DFT results

| crystal | case | functional | remark | a_iso(¹⁴N) [MHz] | ¹⁴N dipolar HFCC A_dip (A∥ = A_iso + 2A_dip) [MHz] |
|---|---|---|---|---|---|
| wurtzite aluminium nitride | Zn_Al-Mg_Al, charge +1, spin 3/2, about C1 symmetry, nucleus: N with 2 Al at 1.87 Å, 1 Zn at 2.00 Å and 1 Mg at 2.04 Å, 3.31 Å from the atom with the most spin | r2SCAN on HSE06 geometries | the ground state is unsure; in a test radical the isotropic part was over 25% off the all-electron value | 9.45 | 7.63 |